{"compound": "rhombohedral Fe₁₇Th₂H₃", "space_group": "R3̄m, #166", "method": "r²SCAN", "absolute value of eQV_zz/h at the hydrogen nucleus [MHz]": 0.012, "highest zero-field quadrupole resonance frequency of the H nuclei [MHz]": 0.012}